With DFT-r2SCAN, we obtain for the (10-10) surface of Zr2SnN [P63/mmc] (remark: on (10−10), O next to Zr, H to N) an energy of H2O's fragments side by side in r2SCAN of -0.63 eV.